Crystal & Space group & Case & Functional & Remark & Result \\
\hline
hafnon (HfSiO$_{4}$) & - & Nb$_{Si}$ defect & r²SCAN with HSE06 band edges & such peaks were too low in GaN; this method missed its lab check on levels & emission peak if radiative (hole capture at charge 0) 3.72 eV \\
ordered In$_{0.5}$Al$_{0.5}$P & P$\bar{4}$m2, tetragonal & W$_{Al}$ defect & r²SCAN with HSE06 band edges & such peaks were too low in GaN & emission peak if radiative (hole capture at charge 0) 1.24 eV \\
2H-MoTe2 & P63/mmc & Sc on Mo's site & r²SCAN+rVV10 with HSE06 band edges & such peaks were too low in GaN; this method missed its lab check on levels & emission peak if radiative (electron capture at charge 0) 0.67 eV \\
ordered Ga$_{0.125}$Al$_{0.875}$N & Cm, monoclinic & K$_{Ga}$ defect, ordered alloy & r²SCAN with HSE06 band edges + a polaron self-interaction correction & such peaks were too low in GaN & emission peak if radiative (electron capture at charge -1) 1.86 eV \\
anatase TiO$_{2}$ & I4$_{1}$/amd, tetragonal & Gd$_{Ti}$ defect & r²SCAN with HSE06 band edges & such peaks were too low in GaN; this method missed its lab check on levels & emission peak if radiative (electron capture at charge 0) 1.45 eV \\
Si2CN4 & Aea2 & Ga on C's site & r²SCAN with HSE06 band edges + a polaron self-interaction correction & such peaks were too low in GaN; this method missed its lab check on levels & emission peak if radiative (electron capture at charge 0) 2.86 eV \\
α-Al$_{2}$O$_{3}$ & R$\bar{3}$c, rhombohedral & Si$_{O}$ defect & r²SCAN with HSE06 band edges & an unsure finite-size correction; such peaks were too low in GaN & emission peak if radiative (hole capture at charge +3) 2.52 eV \\
orthorhombic Sb2Se3 & Pnma & interstitial Cr & r²SCAN+rVV10 with HSE06 band edges & a lower state may be missing; such peaks were too low in GaN & emission peak if radiative (hole capture at charge +2) 0.43 eV \\
ordered Ga$_{0.25}$Al$_{0.75}$P & P$\bar{4}$3m, cubic & Cr$_{i}$ defect, ordered alloy & r²SCAN with HSE06 band edges & a lower state may be missing; a charge may not be stable; such peaks were too low in GaN & emission peak if radiative (electron capture at charge +2) 1.93 eV \\
BN & F-43m & Sr on B's site & r²SCAN with HSE06 band edges + a polaron self-interaction correction & not converged with the cell's size; such peaks were too low in GaN; this method missed its lab check on levels & emission peak if radiative (electron capture at charge 0) 2.82 eV \\
α-Ga$_{2}$O$_{3}$ & - & Pd$_{i}$ defect & r²SCAN with HSE06 band edges & a lower state may be missing; an unsure finite-size correction; such peaks were too low in GaN & emission peak if radiative (electron capture at charge +3) 1.34 eV \\
ordered Mg$_{0.25}$Zn$_{0.75}$Se & P$\bar{4}$3m, cubic & Cu$_{Zn}$ defect, ordered alloy & r²SCAN with HSE06 band edges & such peaks were too low in GaN; this method missed its lab check on levels & emission peak if radiative (electron capture at charge 0) 1.43 eV \\
ferroelectric LiNbO$_{3}$ & - & Cu$_{Nb}$ defect & r²SCAN with HSE06 band edges & such peaks were too low in GaN; this method missed its lab check on levels & emission peak if radiative (hole capture at charge -3) 1.94 eV \\
YAG (Y$_{3}$Al$_{5}$O$_{12}$) & Ia$\bar{3}$d, cubic & Ba$_{Al}$ defect, substitutional on Wyckoff letter d (multiplicity 24), surrounded by 4 oxygen atoms averaging 1.77 Å away & r²SCAN with HSE06 band edges + a polaron self-interaction correction & a lower state may be missing; a charge may not be stable; such peaks were too low in GaN; this method missed its lab check on levels & emission peak if radiative (electron capture at charge 0) 2.63 eV \\
B$_{4}$C & Cm, monoclinic & Cl$_{C}$ defect, Wyckoff 2a site, 4-fold coordinated by B, mean neighbour distance 1.56 Å & r²SCAN with HSE06 band edges & an unsure finite-size correction; such peaks were too low in GaN & emission peak if radiative (electron capture at charge +3) 1.82 eV \\
ordered Mg$_{0.5}$Zn$_{0.5}$Se & P$\bar{4}$m2, tetragonal & Ir$_{Zn}$ defect, ordered alloy & r²SCAN+rVV10 with HSE06 band edges & such peaks were too low in GaN & emission peak if radiative (electron capture at charge +1) 1.47 eV \\